Relaxed structures from a DFT study of one impact of a neutral 25 eV Ar atom on fluorinated monoclinic HfO2(-111), with 18.3 F per nm²; on a line that passes 1.85 Å from F 1.2 Å above the top and 0.91 Å from F 0.9 Å above the top

They can include metastable forms, forms that only their symmetry keeps from distorting, and reference structures, such as a clean host or a free molecule. Many lattices were held, and may come from another functional. Learned potentials proposed many of the starting structures, and made any amorphous part.

A slab after an impact (48 F, 36 Hf and 48 O atoms), relaxed in r2SCAN with the first 45 atoms held:
132
Lattice="11.8704 0 0 -4.9449 11.0328 0 0 0 24.8" pbc="T T F"
F 9.338 1.95 2.002
F 3.736 5.632 2
F -1.868 9.308 2
F 6.496 1.331 2.55
F 0.893 5.012 2.549
F 7.156 8.689 2.55
F 2.478 2.905 2.79
F 8.741 6.584 2.793
F 3.136 10.257 2.793
F -0.059 2.375 2.91
F 6.208 6.051 2.912
F 0.603 9.726 2.913
F 7.902 3.656 3.112
F 2.297 7.333 3.113
F -3.308 11.009 3.113
F 10.588 0.273 3.436
F 4.982 3.952 3.436
F -0.624 7.63 3.437
O 4.238 0.622 3.831
Hf 9.644 2.478 3.787
O -1.368 4.301 3.831
Hf 4.039 6.155 3.787
O 4.898 7.978 3.832
Hf -1.566 9.832 3.787
Hf 6.326 0.195 4.047
Hf 0.721 3.875 4.045
Hf 6.986 7.552 4.046
Hf 3.796 2.488 4.232
Hf -1.809 6.166 4.234
Hf 4.457 9.844 4.234
F 8.348 0.873 4.5
F 2.743 4.551 4.499
F -2.862 8.229 4.502
Hf 0.484 0.349 4.714
Hf 6.749 4.027 4.713
Hf 1.144 7.705 4.713
F 1.806 2.053 4.871
O 5.873 2.157 4.941
F 8.072 5.729 4.874
O 0.267 5.835 4.941
F 2.467 9.407 4.875
O 6.533 9.512 4.942
O -0.677 2.062 5.205
O 5.588 5.74 5.205
O -0.017 9.419 5.206
O 2.885 6.894 5.447
O -2.709 10.588 5.45
O 8.501 3.232 5.453
O 3.8 2.895 6.203
O -1.791 6.577 6.182
O 4.483 10.282 6.168
O 6.603 0.226 6.513
O 1.015 3.871 6.529
O 7.257 7.571 6.489
O 0.219 0.261 6.822
O 6.479 3.936 6.823
O 0.868 7.582 6.827
Hf -0.1 5.656 7.135
Hf 6.127 9.34 7.131
Hf 5.478 2 7.157
O 4.841 7.771 7.235
O 4.207 0.413 7.295
Hf -0.26 2.322 7.291
O -1.402 4.112 7.304
Hf 5.97 6.012 7.295
Hf 0.375 9.673 7.265
O 9.654 1.707 7.501
Hf 8.531 3.479 7.483
Hf 2.93 7.121 7.498
O -1.593 9.042 7.492
Hf -2.684 10.826 7.503
O 4.035 5.345 7.554
Hf 8.387 0.132 7.721
Hf -2.834 7.483 7.719
Hf 2.802 3.739 7.833
O 2.42 9.188 7.935
O 8.025 5.543 7.984
O 1.772 1.81 8.091
O 7.287 1.946 8.373
O 1.645 5.55 8.415
O -3.991 9.262 8.359
O 4.441 2.81 8.728
O -1.143 6.58 8.684
O 5.038 10.154 8.682
O -0.152 2.719 9.329
O 6.047 6.461 9.34
O 0.354 9.81 9.32
O 3.236 7.376 9.608
O -2.359 10.961 9.617
O 8.81 3.756 9.657
O 2.94 10.965 9.789
O -3.22 7.349 9.895
F 0.027 0.107 10.016
O 2.403 3.55 10.018
F 6.412 3.844 9.956
Hf 2.132 9.101 10.01
Hf 7.699 5.547 10.055
Hf 1.476 1.701 10.214
F 0.824 7.367 10.347
F 5.655 1.206 10.427
O 9.732 1.589 10.364
F -0.15 5.053 10.452
Hf 7.697 1.953 10.62
Hf 2.102 5.558 10.622
F 6.129 8.78 10.587
Hf -3.634 9.39 10.605
O 4.143 5.21 10.723
Hf -1.234 7.021 10.729
Hf 4.938 10.705 10.747
Hf -1.367 3.377 10.837
Hf 4.577 3.293 10.906
O -1.624 8.938 11.015
Hf -0.666 10.679 10.995
Hf 4.859 7.069 11.13
F 3.38 1.612 11.213
F -2.43 5.423 11.399
F 3.795 9.089 11.39
F 6.613 5.859 11.716
F 1.123 9.71 11.659
F 1.625 0.056 11.787
F 0.207 2.401 11.774
F 8.191 0.594 12.033
F 6.362 2.772 11.999
F 2.874 6.916 11.986
F 8.935 3.072 12.121
F 1.489 4.779 12.236
F 7.993 8.437 12.232
F 5.897 10.729 12.388
F -0.535 6.787 12.486
F 3.952 3.494 12.683
F 5.219 7.504 12.927
F -0.661 10.948 12.861
